First-principles data

## zincblende gallium arsenide, hydrogen–selenium complex (H_i–Se_As), net spin moment: 0 μB for charge +2, 1 μB for charge +1, metastable defect configuration for charge +1
DD-r2SCAN results
remark: one charge is never the lowest (negative U); the pair isn't bound at some charges; such barriers missed their lab check, and real ones can be far lower
activation barrier for capture of an electron at charge +2, Marcus model: 0.01 eV
classical hole capture barrier at charge +1 from the configuration coordinate diagram: 0.22 eV
Marcus barrier for valence-band hole capture by the +1 charge state: 0.23 eV

## SiO2(101) (α-cristobalite, 4.9 single silanols/nm²), band of the Mo-N stretch of N bonded to C and Mo (mixed with the C-N stretch of N bonded to C and Mo; rock of CH3 bonded to C; one mode per cell) at the reacting site after the step O-H* + Mo(NtBu)2(NMe2)2 → O-Mo(NtBu)2(NMe2)* + HNMe2, 1.6 nm² supercell
r2SCAN+rVV10 results
remark: such values missed their lab check in r2SCAN+rVV10; the product may have lower forms
band position (harmonic approximation): 1118 1/cm

## pristine (110) facet of Cu, ordered monolayer of the amine C8H19N (R-NH2 → RNH2*, R = octyl), Γ = 4.46 molecules nm⁻², 2/cell
r2SCAN+rVV10 on rev-vdW-DF2 geometries results
remark: not checked against measurements
bare-surface work function Φ0: 4.55 eV

## glassy InGaZnO4, O atom (neighbours Ga at 2.02 Å (which has 5 O), In at 2.08 Å (5 O), In at 2.10 Å (5 O), Zn at 2.40 Å (5 O); 2.55 Å from the defect) at an O vacancy with one H 2.2 Å away (charge -1; as H on metal; the missing O was bonded to 1 In, 1 Ga and 1 Zn; the metals nearest to the vacant site are In at 1.6 Å, Ga at 1.7 Å, Zn at 2.5 Å, Zn at 2.7 Å and Ga at 3.7 Å)
LAK on r2SCAN geometries results
remark: such values missed their lab check; a learned potential made the glass; metals trap two of the electrons, and in HSE06 such forms are almost never as stable as charge +1
C_Q (e²qQ/h) of ¹⁷O: 3.80 MHz
asymmetry parameter η of the electric field gradient tensor: 0.12

## 3C-silicon carbide (No. 216), cobalt dopant on a silicon site (Co_Si), 3C polytype, charge -2, spin 3/2, about Td symmetry, nucleus: C with 4 Si at 1.87 to 1.90 Å, 3.61 Å from the atom with the most spin, mean of 12 alike
DD-PBE0 on HSE06 geometries results
¹³C Fermi contact term a: -0.11 MHz
dipolar part of the ¹³C hyperfine interaction, (A∥ − A_iso)/2: 0.32 MHz
∫(ρ↑ − ρ↓) dV over the atom's Voronoi cell: 0.003 electrons

## gas-phase reaction Cu(iPrNC(CH3)NiPr) + TiCl4 ⟶ CuCl + Ti(iPrNC(CH3)NiPr)Cl3, iPr-amd: N,N'-diisopropylacetamidinate
r2SCAN-D4//ωB97X-D3(BJ) results
remark: not checked against measurements
H(products) − H(reactants) at 298 K: -56.9 kJ mol⁻¹

## gallium antimonide (No. 216), Si_Ga at the Sb core of the 90° Shockley partial dislocation, Burgers vector 1/6⟨112⟩, line along ⟨110⟩, glide plane (111), core structure: glide set, with the double-period reconstruction, one defect per 17.3 Å of line
r2SCAN results
remark: this method missed its lab check in Si; the core shifts or is rebuilt, so it depends on the defects' spacing; includes the potential of a charged line, which depends on the cell
segregation energy to the dislocation with EF at VBM + 0.07 eV, sign chosen so that positive means attraction: 0.15 eV
segregation energy to the dislocation with EF at VBM + 0.35 eV, sign chosen so that positive means attraction: 1.16 eV

## EtSH adsorbed on Ge(100)-(2×1), with one SH and one H on each dimer, and every SH on the same side of the row, adsorbed without dissociation, 0.78/nm²
r2SCAN+rVV10 results
shortest adsorbate-surface S(ads)···H(surf) contact (non-bonded): 2.80 angstrom